formula & case & method & remark & result \\
\hline
the gas-phase dissociative electron attachment e⁻ + BCl(OH)2 → B(OH)2 + Cl⁻ & - & B2GP-PLYP-D3(BJ)//ωB97X-D3(BJ) & not checked against measurements & thermochemical threshold energy at 0 K 1.62 eV \\
TiO2 in the rutile structure with Be on 1 of the Ti sites and H on 2 of the interstitial sites in 8 formula units & space group P1, lowest-energy configuration sampled, fully relaxed at zero pressure, a ≤ b in the parent rutile frame & DFT-LDA & not checked against measurements; the rutile cell is partly reconstructed & lattice constant a 4.543 Å; lattice constant b 4.654 Å; lattice constant c 2.901 Å; volume per formula unit 30.66 Å³; largest deviation of a cell angle from 90° 0.6 degrees \\
gas-phase dissociation Te(vinyl)2⁺ → Te(vinyl)⁺ + C2H3 & - & ωB97M-V//ωB97X-D3(BJ) & not checked against measurements & dissociation energy at 0 K 3.23 eV \\
one Al atom on free-standing monolayer 1T-PtSe2 with one Se vacancy in the upper face & where it lands from above, in a periodic sheet of 47 atoms & HSE06+rVV10 on r2SCAN+rVV10 geometries & - & highest filled level relative to the vacuum (on the atom's side) -5.45 eV; lowest empty level relative to the vacuum (on the atom's side) -5.13 eV \\
amorphous InGaZnO4 (cooled at 270 K/ps) & O atom (bonded to 2 In, 1 Ga and 1 Zn; 3.39 Å from the defect) at an O vacancy holding two H (charge 0; as two H on metals; the missing O was bonded to 2 In, 1 Ga and 1 Zn; nearest metals Ga at 1.8 Å, In at 2.2 Å, In at 2.3 Å, Zn at 2.3 Å and In at 3.6 Å) & r²SCAN & not checked against measurements; a learned potential made the glass; with the core hole its sign may differ & initial-state O 1s binding-energy shift (relative to its element's mean in the defect-free film) 0.07 eV; initial-state O 1s binding-energy shift (relative to the same atom without the defect) 0.15 eV \\
pristine RuAl(110) & surface Ru atom (bonded to 8 Al and 6 Ru; 2.1 Å below the surface's top heavy atom; one of 8 alike) & r2SCAN ΔSCF on r2SCAN+rVV10 geometries & its lab check passed, but had no case like this & core-level Ru 3d5/2 binding-energy shift (relative to the substrate's own line) 0.14 eV; initial-state part of the Ru 3d5/2 shift (relative to the substrate's own line) 0.08 eV; final-state (screening) part of the Ru 3d5/2 shift (relative to the substrate's own line) 0.06 eV \\
a-Si3N4 with 4.3 NH2/nm² and 4.3 NH/nm² & reaction N-H* + Hf(OiPr)4 → N-Hf(OiPr)3* + iPrOH (Hf(OiPr)4 = tetraisopropoxohafnium) at a full inhibitor layer of acetylacetone (enol) (bound by Hacac + NH2* → C5H7O2* + NH3; 3.4 per nm²), less one molecule per cell,, 1.16 nm² periodic slab, gas held at 10 Pa & transition-state theory on ωB97M-V//r2SCAN+rVV10 & not checked against measurements; crowded by its periodic images; from a constrained structure, not a true saddle; its edge-sharing tetrahedra may be unusually reactive; one patch of a glass that a learned potential made; the slab has a lower form; with estimated vibrations & log10 of the net rate per site in s⁻¹, ignoring competing reactions (150 °C) -18.8; log10 of the net rate per site in s⁻¹, ignoring competing reactions (250 °C) -16.4; log10 of the net rate per site in s⁻¹, ignoring competing reactions (350 °C) -14.8 \\
amorphous Al2O3 surface with an OH density of 7.2 nm⁻² & reaction SiCl4 → SiCl3* + Cl*, lateral cell area: 1.11 nm² & ωB97M-V//r2SCAN+rVV10 & r2SCAN+rVV10 missed its lab check on barriers; a higher saddle may lie on the way; includes a surface proton's move; one patch of a glass that a learned potential made; other bonds change too; the slab has a lower form & activation barrier (from the adsorbed state) 0.13 eV \\